First-principles data

TM run on LaSnSbO6 [P-31m] finished: mean electron mass = 0.53 electron masses
PBEsol run on Rh2Cu7 [Fmmm] finished: energy of formation = 0.0 eV per atom
PET-OMAD-S (machine-learned potential) run on Nb4MoSi3C8 [P3m1], (0001) in-plane biaxial strain of -0.8% finished: volume = 12 Å³ per atom
r2SCAN+D3(BJ) run on Ba4PdCuZn2 [P-6m2] finished: lowest optical phonon at the zone centre (negative if imaginary) = 11.81 cm⁻¹
r2SCAN+rVV10 run on Ti3Ni2Al [P4/mmm] finished: energy of formation = -0.4 eV per atom
N12 run on Fe5Ni4Si3 [C2/m] (remark: doubtful: it includes the strain energy of another functional's geometry) finished: energy of formation = -0.4 eV per atom
MACE-MPA-0 (machine-learned potential) run on LuYO4 [Cm] finished: shear modulus (Hill average) = 59.77 GPa, Young's modulus (Hill average) = 159.4 GPa, Poisson's ratio (Hill average) = 0.334, longitudinal speed of sound in a polycrystal = 5.795 km/s, transverse speed of sound in a polycrystal = 2.897 km/s, elastic Debye temperature = 414.3 K
PBEsol run on ScGaN2 [P3m1], at 3 GPa finished: mean electron mass = 0.22 electron masses
LDA run on NbMoCu2Al4 [C222] (remark: doubtful: it includes the strain energy of another functional's geometry) finished: energy of formation = -0.2 eV per atom
HSE06 run on Ti3Mo5 [P4/mmm], (110) in-plane biaxial strain of +1.2% finished: density of states within about 0.2 eV of the Fermi level = 0.870 states/eV per atom, energy relative to the unstrained cell = 0.955 meV/atom, mean in-plane stress, positive in tension = 2.075 GPa
SCAN run on HgAl4As4Se [R3m], lattice parameters set to HgGa4As4Se values finished: calculated band gap = 1.3 eV
HSE12s run on Ga4AlP2As3 [Imm2] finished: calculated smallest direct gap = 1.996 eV, median energy of the optical transitions = 5.114 eV
PBEsol run on D022 CrNi3 finished: energy of formation = 0.0 eV per atom
LDA run on ordered HfS0.8Se1.2 [C2/m] finished: calculated smallest direct gap = 0.647 eV
r2SCAN run on RuCo5Cu2 [Immm] finished: volume = 12 Å³ per atom
PET-OMat-S (machine-learned potential) run on Au5BiS4 [P-1] finished: energy of formation = -0.1 eV per atom